Within DFT (r2SCAN), Ca2AlCoO5 (space group P1, No. 1) (remark: not the ground state) is found to have a mean distance from Co to its 4 nearest neighbours of 1.873 Å.